{"compound": "LaW2Si2C", "space_group": "P4/mmm", "method": "DFT-r2SCAN", "calculated band gap [eV]": 0.0}